Computed values

A Ga atom (with a share of the trapped electrons; neighbours O at 1.84, 1.92 and 1.95 Å; nearest metal Ga at 2.47 Å; 1.65 Å from the defect) at an O vacancy with one H 2.8 Å away (charge -1; as H on metal; the missing O was bonded to 3 Ga; the metals nearest to the vacant site are Ga at 1.5 Å, Ga at 1.6 Å, Ga at 2.3 Å, Ga at 2.9 Å and Ga at 3.1 Å) in amorphous Ga-Zn oxide (Ga:Zn = 5:1) was studied in DFT (r2SCAN) (remark: a learned potential made the glass; metals trap two of the electrons), where its ns(defect) − ns(no defect) within the same atom's sphere equals 0.10.